Calculated properties

ordered GeSe$_{0.25}$S$_{0.75}$ (Pm, No. 6), Pm order with 33% unlike pairs; LDA (remark: doubtful: it includes the strain energy of another functional's geometry); ΔE relative to the Cm configuration: -0.080 meV atom⁻¹
ZrTeSe (P1, No. 1), P1 order with 54% unlike pairs; BLYP (remark: doubtful: it includes the strain energy of another functional's geometry); ΔE relative to the Cm configuration: 26.09 meV atom⁻¹
NaZnCdInS$_4$ (P1, No. 1), P1 order with 80% unlike pairs; r2SCAN; ΔE relative to the Cm configuration: 8.175 meV atom⁻¹
intermetallic Ni$_2$Pd$_2$Au$_3$In$_2$ (P$\bar{1}$, No. 2), P-1 order with 43% unlike pairs; HSE06 (remark: doubtful: it includes the strain energy of another functional's geometry); ΔE relative to the Cm configuration: -20.58 meV atom⁻¹
Ag$_2$CdSnSe$_3$Te (Amm2, No. 38); PBEsol; ΔE relative to the Cm configuration: 30.30 meV atom⁻¹
ZrTi$_2$Pt$_2$NiGe$_3$ (P1, No. 1), P1 order with 50% unlike pairs; r2SCAN; ΔE relative to the Cm configuration: -2.454 meV atom⁻¹
Cu$_3$AsSeS$_3$ (Amm2, No. 38); mBEEF (remark: doubtful: it includes the strain energy of another functional's geometry); ΔE relative to the Cm configuration: 1.627 meV atom⁻¹
N2 S1 Se1 Te1 Y4 (#2), P$\bar{1}$-ordered, unlike-pair fraction 80%; r2SCAN; ΔE relative to the Cm configuration: 1.409 meV atom⁻¹
AgGaSeSO$_8$ (C2/m, No. 12), C2/m order with 0% unlike pairs; HSE06 (remark: doubtful: it includes the strain energy of another functional's geometry); ΔE relative to the Cm configuration: 1.090 meV atom⁻¹
intermetallic CoRuCu$_{10}$ (Cm, No. 8), Imm2 order; HSE06 (remark: doubtful: it includes the strain energy of another functional's geometry); ΔE relative to the Cm configuration: -12.78 meV atom⁻¹
CuCdGaS3 (Cm), P1 order with 57% unlike pairs; LDA (remark: doubtful: it includes the strain energy of another functional's geometry); ΔE relative to the Cm configuration: 15.40 meV atom⁻¹
Ba2Sr2SnS5 (P1), P1 order with 50% unlike pairs; r2SCAN (remark: doubtful: it includes the strain energy of another functional's geometry); ΔE relative to the Cm configuration: -14.81 meV atom⁻¹